Calculated properties

Calculations on MgSc3SnZr3 (Pm, monoclinic) with SCAN+rVV10 yield a density of states within about 0.4 eV of the Fermi energy of 1.184 states/eV per atom and an enthalpy of mixing ΔH_mix from the P-6m2 end members MgZr6Sn and MgSc6Sn of 32.40 meV per atom.